Computed values

compound, case, functional, remark, specific resistance added to the clean boundary's [fΩ m²], specific resistance [fΩ m²], mean electron reflection probability [%], Landauer conductance per area [×10¹⁵ S/m²]
Zn at the (11-23)[1-100] symmetric tilt grain boundary in hcp Ru, "substituting for Ru, 3.63 solute atoms per nm²", LAK + Landauer transport, the same calculation in r2SCAN missed its lab check on pure metals' clean boundaries; may not be converged, 0.021, 0.678, 54.2, 0.7999
W at the Σ9 (114)[1-10] symmetric tilt grain boundary in bcc Mo, "substitutional solute on the Mo site, 1.19 atoms nm⁻²", PBEsol + Landauer transport, the same calculation in r2SCAN missed its lab check on pure metals' clean boundaries; the solute hardly binds there; the solute's site lies off the boundary plane; may not be converged, 0.003, 0.842, 51.7, 0.6136
H-decorated Σ5 (310)[001] symmetric tilt GB in face-centred cubic Cu, "interstitially segregated, 1.24 solute atoms per square nanometre", PBEsol + Landauer transport, the same calculation in r2SCAN missed its lab check on pure metals' clean boundaries; may not be converged, 0.015, 0.166, 16.0, 0.9635